Task: estimate the DFT-r2SCAN result for the (001) surface of PtBiS in P213 (12.6 Å film).
Answer: E_surf 0.4 J/m2

Task: estimate the r2SCAN+D3(BJ) result for a (0001) slab of Sr3IrN3 (strontium iridium nitride) in P63/m (t_film = 7.9 Å).
Answer: E_surf 0.9 J/m2

Task: estimate the DFT-r2SCAN result for the (11-20) MgZn3S3Se surface in P3m1 (t_film = 7.8 Å).
Answer: E_surf 0.5 J/m2

Q: What does rev-vdW-DF2 give for a (100) slab of Hf2IrSi2 (hafnium iridium silicide) in P4/mbm (t_film = 9.3 Å) (remark: doubtful: it includes the strain energy of another functional's geometry)?
A: The E_surf is 2.2 J/m2.